Calculated properties

crystal	space group	functional	result
boron monoselenide	Fmm2, orthorhombic	DFT (LDA)	ΔE relative to R3m 1.95 meV per atom
MnCoLiAu6	Cm, monoclinic	DFT (r2SCAN)	volume per atom 16.2 A^3/atom